First-principles data

Compound  Space group  System  Method  Calculated bandgap energy [eV]
Al6Sb5As  No. 6  +1.5% uniaxial deformation along [100]  HSE06@PBE  1.31